We ran BLYP on orthorhombic AsB5N3P (space group Imm2) and found that its mean electron mass is 0.37 electron masses.
We ran rVV10 on trigonal In2Mg2S2Se3 (space group P-3m1) and found that its mean electron mass is 0.10 electron masses.
We ran r²SCAN on cubic magnesium hexafluorostannate (space group Fm-3m) and found that its mean electron mass is 0.63 electron masses.
When Li2ZnCl2Br2 (space group Cmmm) is calculated with PBEsol+D3(BJ), the mean electron mass is 0.46 electron masses.
When monoclinic CuLi5O4 (space group C2/m) is calculated with TASK, the mean electron mass is 1.33 electron masses.
When trigonal O9SnSr3Ti2 (space group P-3m1) is calculated with r²SCAN, the mean electron mass is 1.30 electron masses.
We ran PBEsol on monoclinic S2Se2SnZn2 (space group C2) and found that its mean electron mass is 0.16 electron masses.
We ran LDA on GaAl5N5As (space group R3) and found that its mean electron mass is 0.24 electron masses.